Simulation summary

Au1 Ni6 Zn5 (P2/m), Au_Ni⁰ (next to 2 Au, 4 Ni and 6 Zn), 24 atoms per supercell
functional: HSE
DOS near E_F (about ±0.4 eV): 0.233 states/eV per atom

C3 O1 Sc8 (R-3m), Mo_Sc (next to 3 C), 1 out of 16
functional: GGA-PBEsol
DOS near E_F (about ±0.4 eV): 0.698 states/eV per atom